Simulation summary

Calculations on GaAlAsSb (P3m1) with DFT (PBEsol) yield a formation energy of -0.17 eV/atom.

With DFT (PBE), we obtain for Nb2Fe3Si (P-3m1) a formation energy of -0.42 eV/atom.